First-principles data

compound & space group & case & functional & remark & result \\
\hline
non-crystalline Ga-Zn oxide of metal composition Ga:Zn = 1:2 & - & Ga atom (with a share of the trapped electrons; neighbours O at 1.86, 1.93 and 2.00 Å; nearest metal Zn at 2.60 Å; 1.72 Å from the defect) at an O vacancy (charge 0; the missing O was bonded to 1 Ga and 3 Zn; nearest metals Zn at 1.5 Å, Ga at 1.7 Å, Zn at 2.2 Å, Zn at 2.2 Å and Zn at 3.3 Å) & HSE06 on r2SCAN geometries & such values missed their lab check; a learned potential made the glass & ⁷¹Ga quadrupole coupling C_Q (eQV_zz/h) 23.5 MHz; η (EFG) 0.41 \\
gas-phase dissociative electron attachment e⁻ + CuCl(thf) → Cu(thf) + Cl⁻ & - & thf: tetrahydrofuran & CCSD(T)//ωB97X-D3(BJ) & not checked against measurements & thermochemical threshold at 0 K 1.46 eV \\
initially clean Rh(100) after adsorption of 0.9 S atoms per nm² & - & reaction S(g) → S(surface), 1.15 nm² slab cell & r2SCAN+rVV10 & this method missed its lab check; its electronic state is in doubt & average reaction energy from zero to this coverage -6.39 eV \\
Co(CH2CHCH2)(CO)3_ad → Co(CH2CHCH2)(CO)2_ad + CO_ad on Co-precovered CoSi2(111) (Si-term., 6.1 Co_ad/nm²) & - & slab cell with a surface area of 1.49 nm² & harmonic transition-state theory on r2SCAN+rVV10//rev-vdW-DF2 & the same calculation in rev-vdW-DF2 missed its lab check on clean surfaces' barriers; the barrier may be far too high, as the path may not begin at the reactant's lowest pose; may include the slab's own magnetism; may be too fast, as any rise to the separated fragments isn't counted & reactive sticking coefficient at 300 °C (log10) 0.0 \\
product complex of the gas-phase ligand exchange PtF6 + SiH3N(CH3)2 → Pt(N(CH3)2)F5 + SiH3F & - & triplet electronic state & ωB97M-V//ωB97X-D3(BJ) & not checked against measurements; strong spin-orbit coupling is left out & relative enthalpy at 298 K (vs. separated reactants) -415.9 kJ mol⁻¹ \\
β-Si3N4(0001) terminated with 6.0 NH2 and 6.0 NH groups per nm² & - & reaction N-SiH2(NEt2)* + NH2 → N-SiH2(NH2)* + NEt2 (ligand's substitution by a radical; following N-H* + SiH2(NEt2)2 → N-SiH2(NEt2)* + HNEt2; the grafted Si is bonded to one NH of the surface), in-plane supercell area 1.50 nm² & HSE06-D3(BJ)//r2SCAN+rVV10 with a ωB97M-V cluster correction & not checked against measurements; the surface has already gained unpaired spins & E_ads of the unreacted molecule (negative = bound) -0.29 eV \\
ScAl & Pm-3m & vacancy-mediated rhenium diffusion, Al-substitutional, in a pair with V_Al, rich limits at Δμ_i = 0 or zero vacancy formation energy, whichever is reached first, without other compounds & r²SCAN & this method missed its lab check; diffusion in real samples may be far faster & activation energy of diffusion with equilibrium vacancies, Sc-rich 3.58 eV; activation energy of diffusion with equilibrium vacancies, Al-rich 4.56 eV \\
the reaction Ta(NH2)Cp2* → Ta(NH2)(Cp)* + (Cp)* on N-terminated ε-TaN(10-11) & - & - & rev-vdW-DF2 & this method missed its lab check & activation energy (E_a) relative to the adsorbed reactant state 0.23 eV \\
amorphous In-Ga-Zn oxide (In:Ga:Zn = 10:1:1) & - & O atom (bonded to 3 In; to 4 In without the defect; 3.91 Å from the defect) at interstitial H (charge +1; as a hydroxyl; nearest metals In at 2.4 Å, In at 2.6 Å, In at 2.7 Å, In at 2.8 Å and In at 3.1 Å) & LAK on r2SCAN geometries & such values missed their lab check; a learned potential made the glass & electric quadrupole coupling constant C_Q of the O-17 nucleus 3.49 MHz \\
baddeleyite (zirconium oxide) & - & molybdenum on the zirconium site, charge 0, spin 1, about C1 symmetry, nucleus: Zr with 7 O at 2.06 to 2.26 Å, 3.45 Å from the atom with the most spin & PBEsol on HSE06 geometries & hardly checked against measurements for such a metal; the isotropic part lacks core polarization & ⁹¹Zr dipolar hyperfine term T (A∥ = a_iso + 2T) -0.42 MHz \\
Pd2Al3 & P-3m1 & freestanding 1.17 nm (10-10) film, 10 atomic planes, both outermost planes Al, [0001] transport at 300 K & RPBE on rescaled r2SCAN geometries & not checked against measurements & ballistic Landauer conductance per unit width at μ − E_F = -0.2 eV 4.84 G₀/nm; ballistic Landauer conductance per unit width at μ − E_F = -0.1 eV 4.91 G₀/nm; ballistic Landauer conductance per unit width at μ − E_F = +0.1 eV 5.61 G₀/nm; ballistic Landauer conductance per unit width at μ − E_F = +0.2 eV 5.73 G₀/nm \\
elemental silicon (Si) & - & manganese at an interstitial site adjacent to a substitutional gold dopant, charge 0, spin 2, about Cs symmetry, nucleus: Au with 4 Si at 2.33 to 2.47 Å and 1 Mn at 2.54 Å, part of the defect, 2.54 Å from the atom with the most spin & PBEsol on HSE06 geometries & sensitive to the k-mesh & Voronoi atomic spin population ρ -0.018 electrons \\
the aqueous equilibrium [Bi(C2H8NO)(OH)(H2O)5]³⁺ ⇌ [Bi(C2H7NO)(OH)(H2O)3]²⁺ + 2 H2O + H⁺ & - & ligand, in any protonation state: ethanolamine & PBE0-D3(BJ)/SMD//B3LYP-D4 with no outer waters and a literature proton hydration energy & the same calculation in ωB97M-V/SMD missed its lab check; the method's mean absolute error on like measurements is 4.1 log units & −log₁₀ K_a (T = 25 °C) -2.1 \\
freestanding (-111)-oriented monoclinic HfO2 (P21/c) thin film with a thickness of 6 cation layers & - & adsorbate-free, 2 Y substituted for Hf and 1 O removed per 44 Å² cell, Y one cation layer below the outermost & r2SCAN+rVV10 & not checked against measurements; includes a move of the O vacancy to the surface & average effective coordination number of Y 6.6; average nearest-neighbor bond length of Y 2.264 Å; average net Bader charge per Y atom 2.23 e; minimum Y–Y separation 3.36 Å; shortest Y–V_O distance 4.67 Å; average bond vector change in regions remote from the dopants 0.06 Å \\
pristine Ir(111) & - & C atom (in C10H9Co2O4; bonded to O and Co, and to Ir of the surface; one of 2 alike) of reacted dicobalt hexacarbonyl tert-butylacetylene (split into C10H9Co2O4 (on Ir), 2 × CO (on Ir) and H (on Ir)), adsorption density 0.63 nm⁻² & r2SCAN on r2SCAN+rVV10 geometries & other products may be lower & Q_Bader of C (ground state) 0.86 e; q_Bader(C) with the core hole (hole charge included) 0.18 e; number of electrons gained by the adsorbate on core-hole formation from Bader analysis, which overestimates the charge transfer 1.04 \\
gallium(III) arsenide (GaAs) & - & hydrogen at an interstitial site adjacent to sulfur on the arsenic site, lowest-energy configuration for each charge state & HSE & the pair may not be bound & variation in defect formation energy with Fermi level at the top of the valence band, charge state +2, isotropic volume change of -1.5% 86 meV; variation in defect formation energy with Fermi level at the top of the valence band, charge state +2, isotropic volume change of +1.5% -83 meV; ΔE_f at -2% biaxial strain in the (001) plane, lowest-energy defect orientation, q = +2, E_F = E_VBM 272 meV; ΔE_f at +2% biaxial strain in the (001) plane, lowest-energy defect orientation, q = +2, E_F = E_VBM 126 meV; change in defect formation energy at -1% strain under uniaxial stress along [110] for charge state +2, most favorable orientation, Fermi level at the VBM 134 meV; change in defect formation energy at +1% strain under uniaxial stress along [110] for charge state +2, most favorable orientation, Fermi level at the VBM 19 meV \\